Calculated properties

clean InP(110), In atom (in C2H6In; bonded to 2 C, and to 2 P of the surface) of the adsorbed product of the step InMe3 → InMe2* + Me*, at a coverage of 0.68/nm²
functional: HSE06 ΔSCF on r²SCAN+rVV10 geometries
remark: its lab check passed, but had no case like this; its calibration, in a metal, may not carry over; the product may have lower forms
core-level In 3d5/2 binding energy (from the vacuum level of the adsorbate-free surface, calibrated to one measured line): 449.33 eV